Calculated properties

At the r²SCAN level, O3 Pd1 V1 in Cmcm (remark: the magnetic order is undecided) shows a magnetic moment of 0.20 Bohr magnetons per atom.

According to r²SCAN, lithium tetrafluoroborate (LiBF4) in Cmcm has a mass density of 2.53 g/cc, a ΔE vs. competing phases of 8 meV per atom and an atomisation energy per atom of 5.05 eV atom⁻¹. Measurements on LiBF4 (orthorhombic) find a density of 1.967 g/cm³.

At the r²SCAN level, Pd2PtCu in P4/nmm shows a computed band gap of 0.00 eV.

According to r2SCAN+rVV10, Br1 La2 O2 in R-3m has a computed band gap of 0.45 eV.

According to r2SCAN+rVV10, Au1 Rb1 S1 in P2_1/m has a mass density of 5.61 g/cc, a ΔE vs. competing phases of 25 meV per atom and an atomisation energy per atom of 3.40 eV atom⁻¹.

At the r2SCAN+U level, Mo1 O6 W1 in Pc shows a magnetic moment of 0.00 Bohr magnetons per atom.

At the r2SCAN+U level, Ag1 F8 W1 in P2_1 shows a volume per atom of 16.5 Å3/atom.

At the HSE level, BaGaSiH in P3m1 shows a computed band gap of 0.98 eV.

According to PBE0, rubidium hexafluorobismuthate (RbBiF6) in R-3 has a computed band gap of 6.36 eV.

According to r2SCAN+rVV10, Br1 Ir1 Se1 in R-3 has a volume per atom of 21.8 Å3/atom.

According to DD-RSH-CAM, Al3 B1 H16 Li4 in I-4 has a computed band gap of 8.52 eV.

At the GGA-PBE level, Au1 Zr1 in Pm-3m shows a computed band gap of 0.00 eV.

At the r2SCAN+U+rVV10 level, Br4 Fe3 N1 in P1 shows a maximum atomic magnetic moment μ_max of 3.63 μ_B, a μ_0M_s of 0.00 T and an energy of the lowest non-ferromagnetic order relative to the ferromagnetic state of -194 meV per magnetic atom.

According to GGA-PBE, ScNiSi2 in Cmcm has a mass density of 4.43 g/cc, a ΔE vs. competing phases of 0 meV per atom, an atomisation energy per atom of 5.24 eV atom⁻¹ and an electronic DOS g(E_F) of 0.40 per eV per atom.

At the GGA-PBE level, EuFe2P2 in I4/mmm shows an E_form of -0.93 eV atom⁻¹.

At the HSE06, on the structure from r2SCAN+rVV10 level, SrCaNCl in R-3m shows a high-frequency dielectric constant (HSE06) of 4.13.